compound; space group; case; theory; hole mass (harmonic mean over directions) [m_e]; energy relative to the unstrained cell [meV/atom]; mean in-plane stress, positive in tension [GPa]
Ga₃AlN₄; #6; (001)-plane biaxial strain: -2%; PBE+D3; 0.554; 10.67; -7.796